First-principles data

According to GGA-PBEsol, Ba2NCl [R-3m] (remark: without LO-TO splitting) has a top zone-centre optical mode of 360 cm-1.